First-principles data

| Formula | Case | Functional | Remark | Effective correlation energy U [eV] |
|---|---|---|---|---|
| self-trapped holes (a peroxide at charge +2) in amorphous In-Ga-Zn oxide (In:Ga:Zn = 5:1:3) | on atoms within a few Å of an O site at the top of the valence band, originally bonded to Zn at 2.00 Å, In at 2.09 Å, In at 2.14 Å | HSE06 (relaxed in HSE06) | a learned potential made the glass; not checked against measurements, and a related check on crystals missed; one site in one model | -0.62 |